DFT results

## Pb4MgS5 [I4/m]
r2SCAN meta-GGA results
E_form: -0.83 eV atom⁻¹

## Al₄Y₄O₁₁ [P1, #1]
HSE06 hybrid DFT results
calculated electronic band gap: 2.77 eV

## FeAl₃ (iron trialuminide) [P4₂/mnm, #136], (212) facet, non-spin-polarized
r2SCAN meta-GGA results
remark: may be polar
E_surf: 1.96 J/m²

## Th₂Al₃La₂Si₃O₅ [R-3m, #166]
r2SCAN meta-GGA results
E_form: -2.29 eV atom⁻¹

## Sc₂Mn₅S₈ [I-4m2, #119]
r2SCAN meta-GGA results
magnetization M: 0.00 Bohr magnetons per atom

## ZrScN₂ [P4/mmm, #123]
DFT (PBEsol) results
density: 5.94 g/cm3
signed distance to the hull of all other phases (positive above): 23 meV per atom
N(EF): 0.21 per eV per atom

## MoRe2N2 [R-3m]
r2SCAN, with independent particles results
Im(ñ) of the film at 365 nm: 2.51
index of refraction of the film at 365 nm: 3.21

## Ni₃MgB₂ [P6₂22, #180]
r2SCAN meta-GGA results
electrical resistivity due to phonon scattering at 300 K in the direction of highest conductivity, calculated with r²SCAN: 22.71 uOhm cm
ratio of the largest to the smallest principal resistivity calculated with r2SCAN: 1.95
phonon-limited resistivity at 77 K from the Ziman formula (r2SCAN): 3.32 uOhm cm
phonon-limited (1/ρ)(dρ/dT) at T = 300 K: 0.434 % per K
electron transport lifetime τtr at 300 K (Drude model, r2SCAN): 48.0 fs
intraband plasma energy at the r2SCAN level: 1.74 eV

## Na3Zr4Se7 [C2/m], (10-1) surface
r2SCAN meta-GGA results
E_surf: 0.50 J/m²

## CuMgAs [I-4c2, #120], (001) facet
r2SCAN meta-GGA results
remark: may be polar
E_surf: 0.84 J/m²

## PbSr₂RaTe₄ [Cmmm, #65], temperature: 600, bands: hse06, doping: 21
Boltzmann transport at a constant relaxation time (r2SCAN's bands fitted to HSE06's, with spin-orbit coupling) results
Seebeck coefficient at 600 K and an electron concentration of 10²¹ cm⁻³ in the constant relaxation time approximation: -70 uV/K
conductivity effective mass m*c at 600 K for an electron concentration of 10²¹ cm⁻³: 0.72 m_e
Fermi surface complexity factor at an electron concentration of 10²¹ cm⁻³ and 600 K: 2.2
peak thermoelectric power factor (PF) for electrons at 600 K with a constant relaxation time of 10 fs: 16.7 μW/(cm K²)
(S²σ)_max for electron doping along the highest-PF axis (CRTA, τ = 10 fs, T = 600 K): 35.9 μW/(cm K²)
peak σS² along the most favorable axis relative to σS² along the least favorable axis at equal n-type doping (600 K): 8.3

## Tc₅Si₃ [P4/mmm, #123]
linear response in r2SCAN results
electron-phonon coupling strength: 0.51